Computed values

Formula & System & Method & Remark & Minimum bond distance r$_{min}$(Co–Co) [Å] & Maximum Co–Co bond length [Å] & Distance from surface Co to the bonded Cl atom of the adsorbate [Å] & Distance from surface Co to the bonded Mo atom of the adsorbate [Å] \\
\hline
bare Co(0001) surface & surface Co atom (bonded to 9 Co, and to Cl and Mo of the adsorbate; 0.1 Å above the adsorbate-free surface's top heavy atom) beside the adsorbed product of the step MoCl4* → MoCl3* + Cl* (earlier: MoCl5 dissociates at its bond to Cl), coverage 1.19 per nm² & r2SCAN+rVV10 & the product may have lower forms & 2.46 & 2.53 & 2.44 & 3.04 \\